| crystal | case | theory | remark | quadrupole coupling constant C_Q of ¹¹⁵In [MHz] |
|---|---|---|---|---|
| amorphous InGaZnO4 (cooled at 3 K/ps) | In atom (bonded to 5 O; to 6 O without the defect; 2.42 Å from the defect) at an O vacancy holding one H (charge +1; as H on metal; the missing O was bonded to 2 In and 1 Ga; nearest metals Ga at 1.8 Å, In at 2.0 Å, In at 2.4 Å, Zn at 3.2 Å and Zn at 3.3 Å) | LAK on r2SCAN geometries | such values missed their lab check, which had only other elements; a learned potential made the glass | 352 |